Simulation summary

Within DFT (r2SCAN), the (01-12) surface of CaTi(BO3)2 (R-3) is found to have a valence band maximum below the vacuum level of 7.65 eV.
Within r²SCAN+rVV10, the (0001) surface of ThHf8Se18 (R-3m) is found to have a valence band maximum below the vacuum level of 6.08 eV.
Zr3Lu4O12(111) surface (P-1) was studied in DFT (r2SCAN), where its valence band maximum below the vacuum level equals 6.34 eV.
The (001) surface of PbSe (I41/amd) was studied in r²SCAN+rVV10, where its valence band maximum below the vacuum level equals 4.63 eV.